DFT results

Crystal	Space group	System	Functional	Surface energy [J/m2]
K2CaBr4(100) slab	C2/m, #12	12.2-Å-thick slab	LDA	0.2
YAgAl4Ge2(10-10) slab	R-3m, #166	3.6-Å-thick slab	PBEsol	1.2